## GaCr6Si [Pm-3, no. 200]
DFT (r2SCAN) results
PDOS(EF) of chromium 3d orbitals per eV per atom of Cr: 0.48
PDOS(EF) of gallium 4s orbitals per eV per atom of Ga: 0.012
PDOS(EF) of gallium 4p orbitals per eV per atom of Ga: 0.10
PDOS(EF) of silicon 3p orbitals per eV per atom of Si: 0.10

## Ti3Ta2Co2 [C2/m]
DFT (r2SCAN) results
PDOS(EF) of titanium 3d orbitals per eV per atom of Ti: 0.56
PDOS(EF) of tantalum 5d orbitals per eV per atom of Ta: 0.55
PDOS(EF) of cobalt 3d orbitals per eV per atom of Co: 0.35